{"formula": "CdHgSTe", "sg": "P3m1", "case": "-1% biaxial strain in the (0001) plane", "xc": "DFT-PBEsol", "cell parameter a [angstrom]": 4.329, "length of lattice vector c [angstrom]": 7.231, "ρ [g/cm³]": 6.688, "avg. NN distance rNN [angstrom]": 2.598, "shortest bond length from Te to its first coordination sphere [angstrom]": 2.755, "longest Te bond length in the first coordination shell [angstrom]": 2.803}
{"formula": "AgNi", "sg": "#123", "xc": "DFT-PBEsol", "cell parameter a [angstrom]": 2.695, "length of lattice vector c [angstrom]": 3.701, "ρ [g/cm³]": 10.29, "avg. NN distance rNN [angstrom]": 2.656, "shortest bond length from Ni to its first coordination sphere [angstrom]": 2.656, "longest Ni bond length in the first coordination shell [angstrom]": 2.695}
{"formula": "Ge2Bi2Te5", "sg": "#160", "case": "+2% (0001) biaxial strain", "xc": "rev-vdW-DF2", "cell parameter a [angstrom]": 4.373, "length of lattice vector c [angstrom]": 53.06, "ρ [g/cm³]": 6.808, "avg. NN distance rNN [angstrom]": 3.010, "shortest bond length from Ge to its first coordination sphere [angstrom]": 2.876, "longest Ge bond length in the first coordination shell [angstrom]": 2.883, "measured": "unstrained Ge2Bi2Te5 (trigonal, P-3m1): density = 7.17 g/cm³ (293 K, calculated from lattice parameters)"}
{"formula": "ScLuO3", "sg": "#156", "xc": "DFT-PBE", "cell parameter a [angstrom]": 3.484, "length of lattice vector c [angstrom]": 5.715, "ρ [g/cm³]": 7.404, "avg. NN distance rNN [angstrom]": 2.159, "shortest bond length from Sc to its first coordination sphere [angstrom]": 2.058, "longest Sc bond length in the first coordination shell [angstrom]": 2.128}